First-principles data

## Mn5S8 [F-43m, No. 216]
r2SCAN + spin-orbit coupling results
spin magnetisation: 0.43 T